DFT results

The (001) surface of Ca3Ni3Ga8 (space group Immm) (no spin) was studied in DFT (r2SCAN), where its work function φ equals 3.5 eV.